Computed values

Crystal; Space group; System; Method; Remark; Result
PdTiGe; No. 187; -; HSE06 hybrid DFT; doubtful; avg. Fermi velocity v_F 4.093 10⁵ m/s
NbSrO3; No. 221; using the SrRuO3 cell parameters; r2SCAN meta-GGA; -; "avg. NN distance r_NN 2.137 angstrom; avg. NN distance at the Nb site (6 neighbors) 1.973 angstrom"
ordered Mg0.25Zn0.75Co; No. 123; -; r2SCAN meta-GGA; -; cell volume per atom 12.6 Å^3/atom
GaCuSc2O5; No. 156; -; MS-B86bl; doubtful: it includes the strain energy of another functional's geometry; formation energy per atom -2.14 eV per atom
Au5Mn; No. 59; spin-restricted; r2SCAN meta-GGA; -; calculated E_gap 0.00 eV
CaSiP2O8; No. 15; -; r2SCAN meta-GGA; -; cell volume per atom 11.0 Å^3/atom
Ru2YbO4; No. 10; -; PET-OMat-S (machine-learned potential); -; largest normal-mode wavenumber at the simulation cell's Brillouin-zone center 632.2 cm-1
WNbV10; No. 12; C2/m site ordering; HSE06 hybrid DFT; -; calculated E_gap 0.00 eV